According to one-shot HSE06 on r2SCAN+rVV10 orbitals and geometries, a free-standing (111) film of 3 cation layers cut from brookite (Pbca) TiO2 (indexed on a 9.2 × 5.4 × 5.1 Å cell, bare) (remark: not checked against measurements; one-shot gaps come out too wide in this compound; the k-mesh can miss a band edge) has an E$_{ea}$ relative to the bulk conduction-band edge (mean of both sides) of 3.92 eV. At the r2SCAN+rVV10 level, the band of the O-H stretch of weakly hydrogen-bonded OH bonded to two Al (3 modes per cell) at the reacting site after the step O-H* + MoCl5 → O-MoCl4* + HCl on hydroxylated α-Al$_{2}$O$_{3}$(0001) (15.3 bridging OH/nm²) (A$_{cell}$ = 1.4 nm²) (remark: such values missed their lab check in r2SCAN+rVV10; the product may have lower forms) shows a minimum harmonic wavenumber among the band's modes of 3708 cm^-1 and a ν̃_harm of the band's highest-wavenumber component of 3733 cm^-1. According to r²SCAN, an O atom (of a hydroxyl; neighbours Ga at 1.85 Å (which has 4 O), Ga at 1.88 Å (4 O); H at 1.028 Å; 1.03 Å from the defect) at interstitial H (charge +1; as a hydroxyl; nearest metals Ga at 2.4 Å, Ga at 2.5 Å, Ga at 2.5 Å, Zn at 2.6 Å and Zn at 2.7 Å) in amorphous Ga-Zn mixed oxide with a molar Ga-to-Zn ratio of 1:1 (remark: such values missed their lab check; a learned potential made the glass) has a ¹⁷O C_Q of 6.49 MHz and an electric-field-gradient (EFG) asymmetry η of 0.25. At the a collision-limit estimate on ωB97M-V//PBE0-D3(BJ) level, the gas-phase reaction Rh(iPr-amd)(chd) → Rh(chd) + iPr-amd (chd: 1,3-cyclohexadiene, iPr-amd: N,N'-diisopropylacetamidinato) (remark: not checked against measurements; unsure, as CCSD(T) disagrees; a structure keeps a stray imaginary mode) shows a maximum possible log10 k∞ at 200 °C, k∞ in s⁻¹ of -23.6, a maximum possible log10 k∞ at 300 °C, k∞ in s⁻¹ of -15.8 and a maximum possible log10 k∞ at 400 °C, k∞ in s⁻¹ of -10.2.